Simulation summary

gaseous ZrOF (name: fluorooxozirconium) was studied in ωB97X-D3(BJ), where its internuclear separation R(Zr–O) equals 1.724 Å, its internuclear separation R(Zr–F) equals 1.920 Å and its bond angle ∠(F–Zr–O) equals 110 degrees. Within B3LYP-D4/C-PCM, the second intermediate in the aqueous cleavage of the Zr-O bond of ZrF3-OZr(OH)3 (a cluster model of ZrO2) by H2O2 (keeping its O-O bond) (3 further explicit waters, etchant at 1 mol/L, a path on which the metal first binds the new group; at this point: with the bond whole and a new group other than water on the metal) is found to have a distance between the central Zr and the leaving O of 2.158 Å. gaseous Zr(OH)⁺ (triplet, cation of: hydroxozirconium) was studied in ωB97X-D3(BJ), where its internuclear separation R(Zr–O) equals 1.831 Å. the Zr(OH)2F-OZr(OH)3 cluster model of ZrO2 at the third transition state of zirconium–oxygen bond scission by HF2⁻ in water (3 further explicit waters, etchant at 1 mol/L, a path on which the metal first binds the new group; at this point: Zr-O breaks) was studied in B3LYP-D4/C-PCM, where its distance between the central Zr and the leaving O equals 3.231 Å and its unsigned wavenumber of the imaginary mode equals 41 cm^-1.